DFT results

compound & space group & theory & bulk modulus [GPa] \\
\hline
tetragonal Ge$_{2}$InY$_{2}$ & P4/mbm, no. 127 & r2SCAN & 74 \\